compound	system	theory	remark	result
rearranged configuration of F-bearing a-SiO2 after HF adsorption at 4.1 molecules/nm²	reaction HF(g) → HF(surface, split or whole), periodic surface cell, 1.45 nm² in area	RPBE//r²SCAN+rVV10	not checked against measurements; a rebuilt layer, which a real surface needn't reach; one patch of a glass that a learned potential made	avg. reaction energy, zero to current coverage -0.50 eV; average ΔE of reaction over the coverage range from 2.8 per nm² to the present coverage -0.49 eV
a-InGaZnO4 with surface OH (rearranged structure) after OH → Cl exchange at 0.9 sites/nm²	reaction OH(surface) + 1/2 Cl2(g) → Cl(surface) + 1/2 O2(g) + 1/2 H2(g), periodic surface cell, 1.16 nm² in area	HSE06//r²SCAN+rVV10	not checked against measurements; one patch of a glass that a learned potential made	avg. reaction energy, zero to current coverage 0.69 eV
HBr-covered Si(100), 3.4 molecules/nm² adsorbed on the clean p(2×2) buckled-dimer reconstruction	reaction HBr(g) → HBr(surface, split or whole), periodic surface cell, 1.18 nm² in area	rev-vdW-DF2//r²SCAN+rVV10	r2SCAN+rVV10 missed its lab check on metals	avg. reaction energy, zero to current coverage -2.81 eV; average ΔE of reaction over the coverage range from 1.7 per nm² to the present coverage -2.85 eV
initially bare RuAl(110), after adsorbing 23.9 O per nm²	reaction 1/2 O2(g) → O(surface), 1.00 nm² cell	RPBE//r²SCAN+rVV10	r2SCAN+rVV10 missed its lab check; a rebuilt layer, which a real surface needn't reach; r2SCAN+rVV10's magnetism here may be an artefact	avg. reaction energy, zero to current coverage -3.16 eV; average ΔE of reaction over the coverage range from 16.0 per nm² to the present coverage -2.94 eV
initially bare Si0.5Ge0.5(100), with buckled dimers (p(2×2)), after adsorbing 6.5 HF per nm²	reaction HF(g) → HF(surface, split or whole), periodic surface cell, 1.23 nm² in area	rev-vdW-DF2//r²SCAN+rVV10	r2SCAN+rVV10 missed its lab check on metals; a rebuilt layer, which a real surface needn't reach; one random arrangement of the alloy	avg. reaction energy, zero to current coverage -1.85 eV; average ΔE of reaction over the coverage range from 4.9 per nm² to the present coverage -1.20 eV
Mo(110) slab, initially bare, with F surface coverage of 28.6 atoms per square nanometre	reaction HF(g) → F(surface) + 1/2 H2(g), periodic surface cell, 0.84 nm² in area	rev-vdW-DF2//r²SCAN+rVV10	r2SCAN+rVV10 missed its lab check; a rebuilt layer, which a real surface needn't reach	avg. reaction energy, zero to current coverage -0.69 eV
initially bare InP(110), after adsorbing 4.1 H per nm²	reaction H(g) → H(surface), 1.47 nm² cell	HSE06//r²SCAN+rVV10	r2SCAN+rVV10 missed its lab check on metals	avg. reaction energy, zero to current coverage -2.47 eV
Cu(110) slab, initially bare, with Br surface coverage of 11.2 atoms per square nanometre	reaction HBr(g) → Br(surface) + 1/2 H2(g), periodic surface cell, 0.72 nm² in area	RPBE//r²SCAN+rVV10	r2SCAN+rVV10 missed its lab check; a rebuilt layer, which a real surface needn't reach	avg. reaction energy, zero to current coverage -0.56 eV
initially clean GaN(10-10) after adsorption of 2.0 F atoms per nm²	reaction HF(g) → F(surface) + 1/2 H2(g), periodic surface cell, 0.99 nm² in area	r²SCAN+rVV10	not checked against measurements	avg. reaction energy, zero to current coverage -0.27 eV
Ag(111) slab, initially bare, with Cl surface coverage of 1.2 atoms per square nanometre	reaction 1/2 Cl2(g) → Cl(surface), periodic surface cell, 0.86 nm² in area	RPBE//r²SCAN+rVV10	r2SCAN+rVV10 missed its lab check	avg. reaction energy, zero to current coverage -1.18 eV
a-HfO2 surface after ligand exchange of 5.0 OH/nm² by F, starting from 6.7 OH/nm²	reaction OH(surface) + 1/2 F2(g) → F(surface) + 1/2 O2(g) + 1/2 H2(g), periodic surface cell, 1.20 nm² in area	RPBE//r²SCAN+rVV10	not checked against measurements; a rebuilt layer, which a real surface needn't reach; one patch of a glass that a learned potential made	avg. reaction energy, zero to current coverage -0.88 eV
initially bare wurtzite ZnO(10-10), after adsorbing 4.5 HCl per nm²	reaction HCl(g) → HCl(surface, split or whole), 1.34 nm² cell	r²SCAN+rVV10	not checked against measurements	avg. reaction energy, zero to current coverage -2.27 eV; average ΔE of reaction over the coverage range from 3.0 per nm² to the present coverage -2.18 eV
initially bare MgO(100) surface at HF coverage of 8.5 nm⁻²	reaction HF(g) → HF(surface, split or whole), periodic surface cell, 1.41 nm² in area	HSE06//r²SCAN+rVV10	not checked against measurements; a rebuilt layer, which a real surface needn't reach	avg. reaction energy, zero to current coverage -1.68 eV; average ΔE of reaction over the coverage range from 5.7 per nm² to the present coverage -1.48 eV
rearranged form of fluorinated β-Ga2O3(010), with terminal F and bridging F, after replacing 0.7 O per nm² by 2 F each	reaction O(surface) + F2(g) → 2 F(surface) + 1/2 O2(g), periodic surface cell, 1.37 nm² in area	r²SCAN+rVV10	not checked against measurements	avg. reaction energy, zero to current coverage -4.00 eV
initially bare (110)-oriented rutile TiO2 after replacement of 3.5 × 10¹⁴ O atoms/cm² with 2 F per atom removed	reaction O(surface) + F2(g) → 2 F(surface) + 1/2 O2(g), periodic surface cell, 1.15 nm² in area	RPBE//r²SCAN+rVV10	not checked against measurements; sensitive to the slab's thickness	avg. reaction energy, zero to current coverage -4.22 eV
hydroxylated α-phase Al2O3(0001) with 15.3 bridging OH per nm², after replacing 0.7 OH per nm² with F	reaction OH(surface) + 1/2 F2(g) → F(surface) + 1/2 O2(g) + 1/2 H2(g), periodic surface cell, 1.37 nm² in area	r²SCAN+rVV10	not checked against measurements	avg. reaction energy, zero to current coverage -1.06 eV
RuO2(110), bare before modification, with each of 7.7 O per nm² replaced by 2 Cl	reaction O(surface) + 2 HCl(g) → 2 Cl(surface) + H2O(g), periodic surface cell, 1.18 nm² in area	r²SCAN+rVV10	not checked against measurements; a rebuilt layer, which a real surface needn't reach; its electronic state is in doubt	avg. reaction energy, zero to current coverage -1.16 eV; average ΔE of reaction over the coverage range from 3.4 per nm² to the present coverage -0.33 eV
initially bare CoSi2(111), ending in a Si-Co-Si trilayer, after adsorbing 12.8 H per nm²	reaction H(g) → H(surface), periodic surface cell, 1.10 nm² in area	r²SCAN+rVV10	not checked against measurements	avg. reaction energy, zero to current coverage -2.77 eV
TiN(111), with a full layer of O in the places of the next N, after adsorbing 9.7 F per nm²	reaction F(g) → F(surface), 0.93 nm² cell	rev-vdW-DF2//r²SCAN+rVV10	not checked against measurements; a rebuilt layer, which a real surface needn't reach	avg. reaction energy, zero to current coverage -4.65 eV
initially clean NiAl(110) after adsorption of 4.3 S atoms per nm²	reaction 1/2 S2(g) → S(surface), periodic surface cell, 0.92 nm² in area	RPBE//r²SCAN+rVV10	r2SCAN+rVV10 missed its lab check	avg. reaction energy, zero to current coverage -1.95 eV; average ΔE of reaction over the coverage range from 1.1 per nm² to the present coverage -1.93 eV
F-adsorbed diamond(100) (θ = 23.7 F/nm², clean starting surface: 2×1, symmetric dimers)	reaction 1/2 F2(g) → F(surface), periodic surface cell, 1.01 nm² in area	RPBE//r²SCAN+rVV10	r2SCAN+rVV10 missed its lab check on metals; a rebuilt layer, which a real surface needn't reach; r2SCAN+rVV10's magnetism here may be an artefact	avg. reaction energy, zero to current coverage -2.69 eV; average ΔE of reaction over the coverage range from 19.8 per nm² to the present coverage -3.15 eV
Al(111) slab, initially bare, with S surface coverage of 4.8 atoms per square nanometre	reaction 1/2 S2(g) → S(surface), periodic surface cell, 0.83 nm² in area	RPBE//r²SCAN+rVV10	r2SCAN+rVV10 missed its lab check	avg. reaction energy, zero to current coverage -2.08 eV; average ΔE of reaction over the coverage range from 3.6 per nm² to the present coverage -1.74 eV
Ru(0001) slab, initially bare, with H surface coverage of 1.3 atoms per square nanometre	reaction H(g) → H(surface), periodic surface cell, 0.76 nm² in area	RPBE//r²SCAN+rVV10	r2SCAN+rVV10 missed its lab check	avg. reaction energy, zero to current coverage -2.73 eV
hydroxylated monoclinic ZrO2 (-111) slab, 4.5 bridging OH per nm², 0.8 OH per nm² replaced by Cl	reaction OH(surface) + HCl(g) → Cl(surface) + H2O(g), periodic surface cell, 1.33 nm² in area	r²SCAN+rVV10	not checked against measurements	avg. reaction energy, zero to current coverage -0.64 eV